CoPd3Ni4(100) surface (space group I4/mmm, tetragonal), slab thickness = 7.4 Å by DFT-PBEsol → magnetic moment per atom 0.74 μ_B/atom
Co3PdNi(001) surface (space group Cmcm, orthorhombic), slab thickness = 6.0 Å by DFT-PBEsol → magnetic moment per atom 1.26 μ_B/atom
Li3SbNi2O6 (space group C2/m) by DFT-PBEsol → magnetic moment per atom 0.33 μ_B/atom
Pu2Ni2In (space group P4/mbm), (100) surface, 10.6 Å film by HSEsol (remark: not the ground state) → magnetic moment per atom 2.10 μ_B/atom
chromium thiophosphate (space group C2/m, monoclinic), 2D sheet, number of layers: 2 by r²SCAN+rVV10 → magnetic moment per atom 0.50 μ_B/atom
V2SnPt2Se10 (space group Cm, monoclinic) by rVV10 → magnetic moment per atom 0.16 μ_B/atom
Co2TeO3Cl2 (space group P2_1/m, monoclinic) by r²SCAN+rVV10 → magnetic moment per atom 0.75 μ_B/atom
MnFe3Ni (space group R3m, rhombohedral) by DFT-HSE06 → magnetic moment per atom 2.56 μ_B/atom
MnCu4S5 (space group I-4), (100) surface, 12.1 Å film by vdW-DF2 → magnetic moment per atom 0.11 μ_B/atom
Sr2IrNiO6(100) surface (space group I4/m, tetragonal), slab thickness = 10.9 Å by r²SCAN+rVV10 → magnetic moment per atom 0.31 μ_B/atom
Fe2B (space group I4/mcm) by DFT-r2SCAN → magnetic moment per atom 1.55 μ_B/atom [experiment: saturation moment per atom = 1.27 μB (extrapolated to 0 K)]
MnIr5(010) surface (space group Cmmm, orthorhombic), slab thickness = 22.7 Å by DFT-r2SCAN → magnetic moment per atom 0.38 μ_B/atom